LDA run on TiC/HfO2 (2.1 nm)/SiO2 (0.5 nm) with 3 C in the oxygen plane finished: threshold gate voltage = 0.596 V, log10 of the gate leakage current density = -5.79 A/cm², channel charge per unit area = 1.71 10¹²/cm², effective work function = 4.79 eV, work of separation (WoS) = 9.19 J/m2
r2SCAN+rVV10 run on diaspore (AlO(OH)) (space group Pnma) finished: calculated band gap Eg = 6.62 eV
r2SCAN+rVV10 run on LuHfH4 (space group P4/mmm), (1 1 2) face finished: surface energy per unit area = 1.86 J/m2
r2SCAN+rVV10 run on Bi2ZnTiO6 (space group I4mm), (110) surface finished: VBM depth below vacuum (semi-local functional) = 5.56 eV, semilocal EA = 3.59 eV
r²SCAN run on CaMgNi (space group P-62m) finished: ΔEf = -0.06 eV/atom
r²SCAN run on MoPt2-type WPt2 finished: net spin moment = 0.00 μB per atom
r2SCAN+rVV10 run on BaCa4Te5 (space group P63/mmc) finished: calculated band gap Eg = 1.75 eV
r2SCAN+rVV10 run on Na2BaSrAs2 (space group P4/nmm), (0 0 1) face finished: E_vac − E_VBM (slab's XC functional) = 1.94 eV, χ (same functional as the slab calculation) = 1.20 eV
r²SCAN run on CaMgS2 (space group R-3m) finished: mass density = 2.63 g/cm3, energy above the lowest-energy combination of other phases = 28 meV per atom, energy of cohesion = 4.47 eV/atom
r²SCAN run on La2NiAl (space group Pm-3m) finished: ΔEf = -0.23 eV/atom
HSE06 run on TaNBr2 (space group Imm2) finished: calculated minimum direct band gap = 1.20 eV
RPBE run on slab of platinum on iridium on gold (111) strained by +1% and held at 100 Pa and 70 °C finished: minimum exchange energy with the second layer = 0.10 eV, activation energy of the reaction between O and H atoms = 1.02 eV, activation energy for OH + H = 0.67 eV
r²SCAN run on Er2Rh3Ge (space group R-3m) (remark: 4f moments left out) finished: net spin moment = 0.00 μB per atom
r²SCAN run on LaCoCu4 (space group Cmmm) finished: largest site-resolved magnetic moment = 1.55 μ_B, net magnetization = 0.00 T, modulus of the electron spin polarization P(EF) = 0.0 %, energy of the lowest non-ferromagnetic order relative to the ferromagnetic state = -64 meV per magnetic atom
r2SCAN run on GaSb:Be (46% GaAs, [Be] = 10^19.62 cm⁻³, growth temperature 400 °C, anion share 0.45) (remark: in holes, at the solubility limit) finished: log10 of the maximum achievable doping in cm⁻³ = 19.99
r2SCAN run on H/SH-modified Ge(111) (θ_H = 2/3, θ_SH = 1/3) finished: surface ionization potential = 4.75 eV, surface electron affinity = 4.39 eV
r²SCAN run on ZrRhGe (space group Pnma) finished: atomic volume = 16.7 A^3/atom
G0W0@r2SCAN run on CsAlSe2 (space group C2/c), start: r²SCAN finished: minimum over k of Ec(k) − Ev(k) in r2SCAN-based G0W0 = 4.77 eV, lowest direct bandgap relative to the fundamental bandgap (one-shot GW from r2SCAN) = 0.01 eV
r2SCAN+rVV10 run on Ac2O2Te (space group I4/mmm) finished: calculated band gap Eg = 2.62 eV
r2SCAN+rVV10 run on CaGaN (space group P4/nmm), neutral vacant N site (VN), N-rich conditions finished: formation energy = 1.55 eV
PBEsol run on Si: the Si(001) surface with 3 O added, structure 285c70 finished: energy change from the start = -4.14 eV
r2SCAN+rVV10 run on BaZr2TeSe3 (space group I4/mmm) finished: mass density = 5.74 g/cm3, energy above the lowest-energy combination of other phases = 57 meV per atom, energy of cohesion = 5.23 eV/atom, D(EF) = 0.22 per eV per atom
r²SCAN run on LaCuSe2 (space group P21/c) finished: mass density = 6.40 g/cm3, energy above the lowest-energy combination of other phases = -17 meV per atom, energy of cohesion = 4.76 eV/atom; vs lab value: density = 6.65 g/cm³ (monoclinic, X-ray)
r²SCAN run on NaHf4Os3Au2 (space group P4/mmm) finished: net spin moment = 0.00 μB per atom